Calculated properties

| compound | symmetry | system | functional | electron affinity [eV] |
|---|---|---|---|---|
| cubic strontium magnesium tungstate | - | (100) surface plane, MgWO4 termination above Sr2O2, from the bulk band edges | HSE06 | 2.57 |
| tetragonal AgIn3As2S2 | P-4m2, No. 115 | (112) surface plane, S (out of AsS) termination above In, As (out of AsS) and AgIn, from the bulk band edges | HSE06 | 5.32 |